amorphous SiO2 with 4.1 Si-CH3 per nm², reaction SiMe3(NMe2) → SiMe3* + NMe2* (opening one of the surface's Si-O bonds; SiMe3(NMe2) = (dimethylamino)trimethylsilane), 1.45 nm² cell; HSE06-D3(BJ)//r²SCAN+rVV10 (remark: r2SCAN+rVV10 missed its lab check on barriers; a higher saddle may lie on the way; an unconfirmed saddle; may include the release of crowding strain; one patch of a glass that a learned potential made; the slab may have a lower form); activation barrier (from the adsorbed state) 1.61 eV; transition-state energy (relative to the separated reactants) 0.89 eV
otherwise H-covered Si(001)-2×1, reaction SiH3CH3(g) → SiH2CH3* + H* (dissociative adsorption) at neighbouring atoms of two dimers in one row (bare Si and bare Si), 2.36 nm² cell; rev-vdW-DF2//r²SCAN+rVV10 (remark: r2SCAN+rVV10 missed its lab check on barriers); activation barrier (from the adsorbed state) 0.09 eV; transition-state energy (relative to the separated reactants) -0.39 eV; reverse barrier 2.08 eV; overall barrier (largest rise from any state to a later one) 0.09 eV